Calculations on S on N's site in amorphous Si2N2O (mean over sites) with HSE06 (remark: this method failed its lab check in oxides; a learned potential made the glass) yield an effective correlation energy U (charge 0) of -1.16 eV.